DFT results

- alpha-quartz SiO2 (P3221), Y on Si's site, charge +1, spin 1, about C1 symmetry, nucleus: O with 1 Si at 1.66 Å, with the most spin: r2SCAN on HSE06 geometries (remark: a lower, rearranged state exists; in a test radical the isotropic part was over 25% off the all-electron value) isotropic ¹⁷O HFCC -55.0 MHz, electron–nuclear dipolar coupling constant T for ¹⁷O (A∥ = A_iso + 2T) -64.1 MHz
- monoclinic HfO2 (No. 14), oxygen divacancy, charge -1, spin 1/2, on the O site with 4 Hf at a mean 2.20 Å and the O site with 4 Hf at a mean 2.20 Å, about Ci symmetry, nucleus: O with 3 Hf at 2.05 to 2.10 Å, 2.05 Å from the atom with the most spin, mean of 2 alike: PBEsol on HSE06 geometries isotropic ¹⁷O HFCC 1.93 MHz, electron–nuclear dipolar coupling constant T for ¹⁷O (A∥ = A_iso + 2T) -1.35 MHz, ¹⁷O nuclear quadrupole coupling e²Qq/h -0.63 MHz, Voronoi spin population of the atom 0.018 electrons